DFT results

We ran r2SCAN+rVV10 on an isolated slab with 6 metal-atom layers built from bulk P21/c Hf$_{0.5}$Zr$_{0.5}$O$_{2}$ in the (001) orientation (alternate-plane Hf/Zr ordering, with in-plane lattice relaxation, areas of the bulk-truncated slab, bare surfaces) (remark: not checked against measurements; the film left that phase as it relaxed, and what it became depends on the search) and found that its cation sublattice layer spacing L1–L2 (L1 at the surface, both faces averaged) is 2.430 Å, its cation sublattice layer spacing L2–L3 (L1 at the surface, both faces averaged) is 2.857 Å and its cation sublattice layer spacing L3–L4 (L1 at the surface, both faces averaged) is 2.414 Å.